HSE06 predicts that a sulfur-vacancy complex in diamond cubic silicon in Fd-3m, No. 227 (most stable configuration of each charge state) (remark: the spin is unsure; a charge isn't stable at this strain) has an E_v-referenced 0/-1 charge-state transition energy at +2% biaxial strain in the (001) plane, most favourable orientation of 0.914 eV.

HSE06 gives a substitutional rhenium dopant in germanium-I (most stable configuration of each charge state) (remark: a charge isn't stable at this strain) an E_v-referenced 0/-1 charge-state transition energy at +2% biaxial strain in the (001) plane, most favourable orientation of -0.034 eV.